Relaxed structures from a DFT study of interstitial Li at the threading edge (a-type) dislocation in AlN (P63mc)

They can include metastable forms and reference structures, such as a clean host or a free molecule. Learned potentials proposed many of the starting structures, and made any amorphous part.

The defect in the dipole's cell (Al340LiN340, net moment 1 μB), relaxed in r2SCAN:
681
Lattice="26.4386 0 -0.0002 1.6211 26.9622 -0.0001 0 0 9.9566" pbc="T T T"
Al 22.217 16.185 0.001
Al 21.009 19.045 0.027
Al 18.06 19.368 0.011
Al 18.715 24.71 0.002
Al 19.838 22.087 0.072
N 8.991 9.066 1.822
N 23.624 18.919 1.79
N 24.327 21.857 1.831
N 22.169 0.141 1.903
N 18.898 0.187 1.906
N 25.484 0.265 1.897
N 2.37 0.439 1.896
N 15.565 0.392 1.904
N 5.684 0.61 1.898
N 12.249 0.589 1.902
N 8.966 0.683 1.901
N 20.556 2.82 1.898
N 23.788 2.827 1.897
N 0.627 2.939 1.897
N 17.311 2.907 1.901
N 3.945 3.111 1.898
N 14.004 3.095 1.903
N 7.303 3.318 1.902
N 10.65 3.315 1.904
N 19.001 5.524 1.896
N 22.177 5.481 1.893
N 25.363 5.519 1.894
N 2.152 5.646 1.898
N 15.796 5.648 1.902
N 5.449 5.864 1.906
N 12.51 5.872 1.909
N 8.983 6.256 1.935
N 20.659 8.194 1.886
N 23.721 8.184 1.885
N 17.619 8.296 1.887
N 26.775 8.27 1.884
N 3.34 8.457 1.88
N 14.634 8.481 1.884
N 6.219 8.747 1.857
N 11.764 8.762 1.859
N 22.197 10.886 1.877
N 25.184 10.932 1.876
N 19.219 10.969 1.881
N 1.695 11.108 1.876
N 16.283 11.159 1.882
N 4.598 11.364 1.872
N 13.382 11.39 1.875
N 7.492 11.619 1.858
N 10.487 11.626 1.859
N 20.729 13.624 1.872
N 23.682 13.589 1.867
N 17.82 13.84 1.881
N 26.609 13.757 1.87
N 3.071 14.014 1.875
N 14.908 14.055 1.881
N 5.996 14.231 1.87
N 11.982 14.248 1.874
N 8.989 14.31 1.87
N 22.216 16.236 1.861
N 25.114 16.374 1.853
N 19.337 16.502 1.875
N 1.551 16.672 1.873
N 16.429 16.73 1.885
N 4.489 16.874 1.874
N 13.486 16.902 1.881
N 7.48 16.981 1.876
N 10.493 16.99 1.878
N 20.919 19.114 1.85
N 26.4 19.321 1.869
N 18.021 19.391 1.89
N 2.908 19.513 1.873
N 5.925 19.634 1.879
N 15.054 19.555 1.886
N 8.978 19.683 1.882
N 12.032 19.656 1.884
N 19.89 21.992 1.866
N 27.501 22.08 1.868
N 4.223 22.228 1.883
N 16.795 22.161 1.884
N 7.385 22.323 1.887
N 10.535 22.344 1.89
N 13.674 22.287 1.891
N 22.145 24.378 1.919
N 25.546 24.548 1.898
N 2.44 24.743 1.891
N 18.721 24.668 1.911
N 5.716 24.898 1.892
N 15.421 24.855 1.9
N 8.957 24.986 1.895
N 12.18 24.972 1.897
Al 18.921 2.003 2.478
Al 22.169 1.957 2.477
Al 25.449 2.061 2.476
Al 2.32 2.228 2.477
Al 15.62 2.187 2.481
Al 5.653 2.41 2.477
Al 12.293 2.393 2.48
Al 8.974 2.495 2.478
Al 20.579 4.621 2.479
Al 23.776 4.628 2.478
Al 0.564 4.73 2.479
Al 17.374 4.709 2.481
Al 3.839 4.896 2.482
Al 14.112 4.886 2.484
Al 7.199 5.105 2.502
Al 10.757 5.106 2.502
Al 19.105 7.322 2.483
Al 22.186 7.277 2.482
Al 25.276 7.315 2.482
Al 1.908 7.436 2.484
Al 16.055 7.443 2.486
Al 4.91 7.627 2.486
Al 13.068 7.637 2.488
Al 7.739 7.933 2.492
Al 10.249 7.943 2.495
Al 20.685 9.985 2.482
Al 23.703 9.973 2.48
Al 17.694 10.093 2.484
Al 26.71 10.063 2.48
Al 3.23 10.252 2.479
Al 14.753 10.282 2.482
Al 6.13 10.521 2.475
Al 11.855 10.537 2.477
Al 8.992 10.763 2.474
Al 22.197 12.665 2.478
Al 25.188 12.712 2.476
Al 19.219 12.755 2.482
Al 1.692 12.899 2.475
Al 16.299 12.958 2.481
Al 4.598 13.15 2.475
Al 13.388 13.178 2.479
Al 7.511 13.368 2.479
Al 10.472 13.376 2.48
Al 23.697 15.349 2.474
Al 20.71 15.392 2.48
Al 26.628 15.536 2.471
Al 17.82 15.635 2.483
Al 3.08 15.805 2.474
Al 14.908 15.848 2.482
Al 6.011 16.004 2.478
Al 11.969 16.021 2.481
Al 8.989 16.078 2.479
Al 22.194 17.975 2.475
Al 25.108 18.126 2.463
Al 19.403 18.295 2.48
Al 1.5 18.464 2.471
Al 16.488 18.523 2.486
Al 4.45 18.657 2.475
Al 13.516 18.686 2.482
Al 7.464 18.761 2.477
Al 10.499 18.77 2.479
Al 23.316 20.527 2.514
Al 26.046 21.089 2.459
Al 18.287 21.178 2.465
Al 2.694 21.289 2.465
Al 15.198 21.34 2.48
Al 5.831 21.416 2.471
Al 12.088 21.441 2.477
Al 8.965 21.467 2.475
Al 23.926 23.624 2.466
Al 20.333 23.681 2.486
Al 17.013 23.938 2.477
Al 27.278 23.852 2.465
Al 4.118 24.01 2.469
Al 7.355 24.111 2.473
Al 10.563 24.134 2.476
Al 13.769 24.075 2.477
Al 22.147 26.236 2.475
Al 25.478 26.347 2.473
Al 2.37 26.528 2.473
Al 18.806 26.451 2.483
Al 15.486 26.647 2.479
Al 5.681 26.689 2.473
Al 8.958 26.784 2.475
Al 12.209 26.77 2.477
Li 20.832 20.722 2.846
N 7.707 7.845 4.344
N 10.28 7.849 4.346
N 8.993 10.733 4.331
N 23.699 15.336 4.348
N 22.166 17.945 4.339
N 25.066 18.138 4.333
N 22.976 20.622 4.279
N 18.918 2.021 4.391
N 22.17 1.975 4.389
N 25.45 2.085 4.386
N 15.62 2.208 4.392
N 2.321 2.256 4.386
N 5.657 2.437 4.391
N 12.289 2.417 4.395
N 8.975 2.518 4.393
N 20.581 4.631 4.384
N 23.776 4.641 4.382
N 0.561 4.748 4.383
N 17.377 4.721 4.387
N 3.835 4.918 4.387
N 14.118 4.903 4.391
N 7.216 5.139 4.395
N 10.743 5.136 4.397
N 19.111 7.318 4.376
N 22.187 7.277 4.375
N 25.272 7.316 4.373
N 1.895 7.43 4.37
N 16.07 7.431 4.374
N 4.879 7.603 4.364
N 13.101 7.61 4.367
N 20.683 9.974 4.37
N 23.705 9.965 4.368
N 17.689 10.075 4.372
N 26.715 10.051 4.367
N 3.236 10.233 4.366
N 14.749 10.26 4.371
N 6.135 10.493 4.356
N 11.851 10.507 4.357
N 19.205 12.733 4.368
N 22.195 12.652 4.363
N 25.197 12.699 4.361
N 1.706 12.882 4.364
N 16.285 12.935 4.372
N 4.613 13.129 4.362
N 13.374 13.155 4.367
N 7.52 13.348 4.353
N 10.465 13.355 4.355
N 20.692 15.365 4.357
N 26.633 15.526 4.356
N 17.807 15.612 4.374
N 3.09 15.786 4.363
N 14.896 15.827 4.372
N 6.019 15.989 4.362
N 11.96 16.005 4.366
N 8.989 16.066 4.363
N 19.383 18.268 4.374
N 1.484 18.447 4.359
N 16.484 18.507 4.378
N 4.445 18.648 4.367
N 13.513 18.676 4.375
N 7.462 18.755 4.369
N 10.496 18.764 4.372
N 25.956 21.086 4.379
N 18.296 21.164 4.375
N 2.668 21.292 4.378
N 15.207 21.341 4.387
N 5.823 21.421 4.377
N 12.091 21.445 4.381
N 8.964 21.473 4.378
N 23.906 23.636 4.392
N 20.366 23.675 4.404
N 27.265 23.865 4.383
N 4.113 24.029 4.382
N 17.02 23.95 4.396
N 7.355 24.127 4.383
N 10.564 24.148 4.385
N 13.773 24.089 4.389
N 22.143 26.254 4.396
N 25.476 26.37 4.389
N 18.811 26.463 4.396
N 2.369 26.555 4.385
N 5.683 26.715 4.386
N 15.485 26.67 4.393
N 8.96 26.805 4.388
N 12.209 26.79 4.39
Al 5.437 5.874 4.942
Al 12.525 5.878 4.943
Al 8.986 6.313 4.863
Al 8.992 9.007 4.944
Al 18.893 0.212 4.967
Al 22.17 0.166 4.963
Al 25.485 0.292 4.964
Al 15.566 0.411 4.969
Al 2.37 0.468 4.964
Al 5.685 0.634 4.963
Al 12.249 0.61 4.966
Al 8.967 0.702 4.964
Al 20.556 2.837 4.965
Al 23.79 2.848 4.963
Al 17.31 2.929 4.965
Al 0.627 2.965 4.963
Al 3.943 3.138 4.962
Al 14.005 3.117 4.964
Al 7.303 3.344 4.956
Al 10.65 3.339 4.957
Al 19.006 5.533 4.965
Al 22.178 5.491 4.965
Al 25.36 5.532 4.962
Al 2.143 5.66 4.958
Al 15.807 5.657 4.96
Al 20.659 8.191 4.968
Al 23.72 8.183 4.967
Al 17.622 8.287 4.969
Al 26.773 8.267 4.966
Al 3.334 8.444 4.966
Al 14.641 8.464 4.969
Al 6.223 8.713 4.957
Al 11.76 8.725 4.959
Al 22.196 10.878 4.97
Al 25.189 10.924 4.967
Al 19.212 10.955 4.971
Al 1.704 11.093 4.966
Al 16.274 11.139 4.97
Al 4.611 11.341 4.964
Al 13.37 11.366 4.967
Al 7.505 11.59 4.963
Al 10.476 11.597 4.964
Al 20.719 13.607 4.972
Al 23.685 13.579 4.967
Al 26.619 13.745 4.965
Al 17.807 13.819 4.972
Al 3.088 13.992 4.964
Al 14.894 14.033 4.97
Al 6.011 14.211 4.965
Al 11.969 14.227 4.968
Al 8.99 14.294 4.965
Al 22.201 16.222 4.957
Al 25.106 16.374 4.962
Al 19.334 16.483 4.978
Al 1.558 16.65 4.962
Al 16.421 16.709 4.974
Al 4.496 16.857 4.966
Al 13.478 16.884 4.972
Al 7.483 16.97 4.967
Al 10.49 16.978 4.969
Al 23.546 18.964 4.959
Al 20.905 19.118 5.042
Al 26.366 19.295 4.958
Al 18.032 19.373 4.977
Al 2.891 19.498 4.967
Al 15.058 19.543 4.978
Al 5.919 19.628 4.968
Al 12.032 19.65 4.973
Al 8.977 19.679 4.97
Al 24.204 21.833 4.977
Al 27.459 22.077 4.971
Al 4.21 22.236 4.967
Al 16.818 22.16 4.988
Al 7.382 22.331 4.967
Al 13.681 22.291 4.974
Al 10.537 22.35 4.969
Al 22.135 24.413 4.965
Al 25.538 24.568 4.962
Al 18.732 24.663 4.98
Al 2.434 24.764 4.964
Al 5.715 24.918 4.965
Al 15.426 24.871 4.972
Al 8.958 25.002 4.966
Al 12.181 24.986 4.968
Al 19.914 21.929 5.088
N 6.219 8.747 6.836
N 11.764 8.763 6.837
N 8.991 9.066 6.8
N 7.493 11.619 6.837
N 10.487 11.627 6.838
N 20.729 13.623 6.85
N 23.685 13.583 6.843
N 26.607 13.762 6.849
N 5.996 14.232 6.849
N 8.99 14.31 6.848
N 22.219 16.207 6.815
N 25.106 16.386 6.837
N 23.601 18.971 6.815
N 26.389 19.314 6.837
N 22.168 0.142 6.88
N 18.898 0.193 6.884
N 25.478 0.257 6.877
N 2.366 0.434 6.875
N 15.565 0.393 6.881
N 5.683 0.608 6.877
N 12.25 0.588 6.881
N 8.967 0.682 6.88
N 20.556 2.821 6.876
N 23.788 2.827 6.875
N 0.625 2.936 6.875
N 17.311 2.909 6.88
N 3.943 3.11 6.876
N 14.003 3.096 6.88
N 7.302 3.317 6.88
N 10.65 3.314 6.882
N 19.001 5.524 6.874
N 22.177 5.481 6.872
N 25.363 5.519 6.872
N 2.152 5.645 6.876
N 15.796 5.649 6.88
N 5.449 5.864 6.884
N 12.51 5.872 6.887
N 8.983 6.256 6.913
N 20.659 8.194 6.864
N 23.721 8.183 6.863
N 17.619 8.297 6.866
N 26.775 8.27 6.862
N 3.34 8.457 6.859
N 14.635 8.482 6.862
N 22.197 10.886 6.855
N 25.184 10.931 6.853
N 19.219 10.97 6.859
N 1.694 11.11 6.855
N 16.285 11.163 6.862
N 4.598 11.364 6.85
N 13.382 11.391 6.853
N 17.826 13.851 6.863
N 3.071 14.015 6.853
N 14.91 14.057 6.859
N 11.983 14.248 6.852
N 19.364 16.537 6.868
N 1.549 16.672 6.851
N 16.437 16.735 6.862
N 4.488 16.874 6.853
N 13.49 16.902 6.859
N 7.48 16.981 6.854
N 10.495 16.99 6.856
N 21.018 19.205 6.897
N 18.052 19.397 6.862
N 2.899 19.51 6.851
N 5.922 19.633 6.857
N 15.068 19.553 6.867
N 8.979 19.682 6.861
N 12.037 19.655 6.864
N 24.114 21.79 6.887
N 19.963 21.982 6.899
N 16.834 22.146 6.885
N 27.433 22.056 6.87
N 4.205 22.222 6.866
N 7.381 22.321 6.867
N 10.537 22.343 6.869
N 13.684 22.283 6.873
N 22.134 24.397 6.891
N 25.523 24.524 6.878
N 2.428 24.731 6.872
N 18.726 24.669 6.887
N 15.428 24.849 6.881
N 5.712 24.895 6.872
N 8.956 24.984 6.874
N 12.182 24.969 6.876
Al 23.701 15.34 7.45
Al 26.623 15.544 7.449
Al 22.227 17.921 7.432
Al 25.083 18.154 7.436
Al 1.485 18.467 7.448
Al 22.709 20.499 7.441
Al 25.902 21.053 7.428
Al 18.389 21.171 7.445
Al 2.659 21.283 7.442
Al 5.822 21.414 7.449
Al 23.872 23.602 7.443
Al 20.345 23.679 7.443
Al 27.255 23.836 7.445
Al 4.111 24.006 7.448
Al 25.468 26.333 7.45
Al 18.921 2.006 7.456
Al 22.17 1.957 7.454
Al 25.446 2.056 7.454
Al 2.318 2.225 7.455
Al 15.62 2.188 7.457
Al 5.652 2.409 7.456
Al 12.293 2.392 7.458
Al 8.975 2.495 7.457
Al 20.58 4.622 7.458
Al 23.776 4.627 7.457
Al 0.564 4.729 7.457
Al 17.374 4.71 7.459
Al 3.839 4.895 7.46
Al 14.112 4.886 7.462
Al 7.199 5.105 7.481
Al 10.757 5.106 7.48
Al 19.105 7.322 7.462
Al 22.186 7.277 7.46
Al 25.276 7.315 7.46
Al 1.908 7.435 7.462
Al 16.055 7.444 7.464
Al 4.91 7.627 7.464
Al 13.068 7.638 7.466
Al 7.739 7.933 7.47
Al 10.249 7.943 7.473
Al 20.685 9.985 7.46
Al 23.704 9.973 7.458
Al 17.695 10.094 7.462
Al 26.711 10.062 7.458
Al 3.23 10.252 7.457
Al 14.754 10.284 7.46
Al 6.13 10.521 7.453
Al 11.856 10.537 7.455
Al 8.992 10.763 7.452
Al 22.198 12.663 7.455
Al 25.189 12.71 7.454
Al 19.22 12.755 7.46
Al 1.691 12.902 7.454
Al 16.304 12.965 7.459
Al 4.598 13.151 7.454
Al 13.39 13.179 7.457
Al 7.511 13.368 7.457
Al 10.473 13.376 7.458
Al 20.715 15.389 7.458
Al 17.836 15.655 7.459
Al 3.078 15.806 7.452
Al 14.915 15.851 7.459
Al 6.011 16.004 7.456
Al 11.972 16.022 7.459
Al 8.99 16.079 7.458
Al 19.465 18.36 7.461
Al 16.516 18.53 7.46
Al 4.444 18.658 7.452
Al 13.526 18.686 7.459
Al 7.463 18.761 7.455
Al 10.501 18.77 7.457
Al 15.221 21.337 7.454
Al 12.094 21.44 7.456
Al 8.965 21.467 7.453
Al 17.028 23.931 7.45
Al 7.353 24.11 7.452
Al 10.563 24.133 7.454
Al 13.774 24.072 7.455
Al 22.144 26.242 7.451
Al 2.364 26.52 7.451
Al 18.807 26.452 7.452
Al 15.489 26.644 7.455
Al 5.679 26.687 7.452
Al 8.958 26.782 7.453
Al 12.21 26.769 7.455
N 1.895 7.429 9.349
N 4.88 7.603 9.342
N 13.101 7.611 9.345
N 7.708 7.845 9.323
N 10.28 7.849 9.324
N 20.683 9.974 9.348
N 23.706 9.963 9.346
N 26.717 10.049 9.345
N 17.688 10.076 9.35
N 3.236 10.233 9.344
N 14.749 10.261 9.349
N 6.135 10.492 9.334
N 11.852 10.507 9.336
N 8.993 10.733 9.309
N 22.196 12.647 9.341
N 19.205 12.732 9.345
N 25.202 12.692 9.338
N 1.708 12.881 9.341
N 16.288 12.94 9.349
N 4.614 13.129 9.341
N 13.376 13.156 9.345
N 7.52 13.348 9.331
N 10.466 13.355 9.333
N 23.71 15.316 9.327
N 20.7 15.358 9.338
N 26.637 15.524 9.333
N 17.818 15.625 9.348
N 3.092 15.786 9.342
N 6.02 15.989 9.34
N 11.963 16.006 9.344
N 8.99 16.066 9.341
N 22.218 17.87 9.291
N 25.081 18.134 9.306
N 19.435 18.308 9.344
N 1.483 18.449 9.34
N 4.444 18.648 9.345
N 7.463 18.756 9.347
N 10.5 18.764 9.35
N 25.899 21.064 9.344
N 18.919 2.027 9.369
N 22.171 1.978 9.367
N 25.449 2.083 9.363
N 15.618 2.215 9.369
N 2.32 2.255 9.364
N 5.657 2.437 9.37
N 12.289 2.418 9.373
N 8.975 2.517 9.371
N 20.581 4.633 9.362
N 23.776 4.641 9.361
N 0.561 4.748 9.361
N 17.377 4.723 9.365
N 3.835 4.918 9.365
N 14.116 4.906 9.369
N 7.216 5.138 9.373
N 10.742 5.137 9.375
N 19.11 7.318 9.354
N 22.187 7.277 9.353
N 25.272 7.315 9.351
N 16.07 7.432 9.353
N 14.902 15.83 9.35
N 16.51 18.513 9.356
N 13.522 18.676 9.353
N 22.728 20.587 9.351
N 18.362 21.158 9.366
N 2.654 21.289 9.352
N 15.222 21.337 9.361
N 5.819 21.421 9.354
N 12.096 21.444 9.359
N 8.964 21.472 9.356
N 23.877 23.632 9.37
N 20.36 23.741 9.378
N 27.253 23.861 9.36
N 4.11 24.027 9.36
N 17.03 23.953 9.373
N 7.354 24.127 9.361
N 10.565 24.147 9.363
N 13.776 24.087 9.367
N 22.145 26.265 9.377
N 25.471 26.364 9.365
N 18.806 26.488 9.37
N 2.366 26.551 9.362
N 5.682 26.714 9.364
N 15.486 26.671 9.37
N 8.96 26.804 9.366
N 12.209 26.79 9.368
Al 8.986 6.313 9.841
Al 18.895 0.221 9.944
Al 22.172 0.17 9.941
Al 25.483 0.289 9.94
Al 15.561 0.423 9.948
Al 2.369 0.466 9.942
Al 5.685 0.633 9.941
Al 12.248 0.611 9.944
Al 8.967 0.702 9.942
Al 20.557 2.839 9.943
Al 23.791 2.849 9.942
Al 17.309 2.931 9.943
Al 0.627 2.964 9.941
Al 3.943 3.138 9.939
Al 14.003 3.121 9.942
Al 7.303 3.344 9.934
Al 10.65 3.34 9.935
Al 19.006 5.533 9.943
Al 22.178 5.491 9.943
Al 25.36 5.532 9.941
Al 2.143 5.659 9.936
Al 15.806 5.658 9.939
Al 5.437 5.873 9.92
Al 12.524 5.88 9.921
Al 20.659 8.191 9.947
Al 23.721 8.182 9.945
Al 17.622 8.288 9.947
Al 26.774 8.266 9.945
Al 3.334 8.443 9.944
Al 14.641 8.466 9.947
Al 6.223 8.713 9.936
Al 11.76 8.726 9.937
Al 8.992 9.007 9.922
Al 22.197 10.875 9.948
Al 25.191 10.919 9.946
Al 19.211 10.954 9.949
Al 1.705 11.093 9.944
Al 16.275 11.141 9.947
Al 4.612 11.341 9.942
Al 13.371 11.367 9.945
Al 7.505 11.59 9.941
Al 10.477 11.597 9.942
Al 23.691 13.566 9.947
Al 26.621 13.743 9.942
Al 17.81 13.825 9.947
Al 3.088 13.992 9.942
Al 14.895 14.034 9.948
Al 6.012 14.211 9.943
Al 11.97 14.227 9.946
Al 8.991 14.294 9.943
Al 25.109 16.369 9.934
Al 19.348 16.492 9.945
Al 1.559 16.65 9.939
Al 4.497 16.857 9.944
Al 7.484 16.97 9.945
Al 10.492 16.978 9.947
Al 23.554 18.951 9.886
Al 26.364 19.294 9.935
Al 2.89 19.499 9.943
Al 5.919 19.628 9.946
Al 12.037 19.649 9.95
Al 8.978 19.679 9.947
Al 24.141 21.805 9.876
Al 27.435 22.069 9.921
Al 4.204 22.234 9.94
Al 16.823 22.159 9.947
Al 7.381 22.33 9.944
Al 10.539 22.349 9.947
Al 13.687 22.289 9.949
Al 22.14 24.43 9.949
Al 25.529 24.56 9.938
Al 2.43 24.761 9.94
Al 5.714 24.917 9.943
Al 15.426 24.872 9.949
Al 8.958 25.001 9.944
Al 12.182 24.985 9.946
Al 20.719 13.601 9.951
Al 16.427 16.711 9.952
Al 13.481 16.884 9.95
Al 15.07 19.54 9.954
